Cu3SbSe4 [I-42m], (112) surface
functional: DFT (r2SCAN)
remark: on the Cu3Sb side of (112), O next to Sb, H to Se
barrier to splitting gaseous H2O in r2SCAN: 0.98 eV
barrier to splitting adsorbed H2O in r2SCAN: 1.27 eV
transition-state energy for splitting H2O in r2SCAN: 0.98 eV